{"compound": "Se on Ge's site in free-standing monolayer GeSe (puckered)", "method": "rev-vdW-DF2", "remark": "the same atoms are lower as another defect; not checked against measurements", "formation energy when neutral (from solid Se and diamond-structure Ge) [eV]": 1.33, "zero-charge formation energy in Ge-rich growth conditions [eV]": 1.63, "zero-charge formation energy in Se-rich growth conditions [eV]": 1.04}
{"compound": "bare Ru(0001) surface", "system": "reaction HfI4 → HfI4* (between the inhibitors) at a full inhibitor layer of 3-hexyne (bound by hexyne → C6H9* + ½ H2; 3.2 per nm²), less one molecule per cell,, in-plane cell area 1.57 nm²", "method": "rev-vdW-DF2//r2SCAN+rVV10", "remark": "not checked against measurements; the inhibitors move aside, over an unknown barrier; the top may be a constrained point on the way into the layer", "ETS − E(separated reactants) [eV]": 0.00, "transition-state energy relative to the adsorbed state [eV]": 0.46}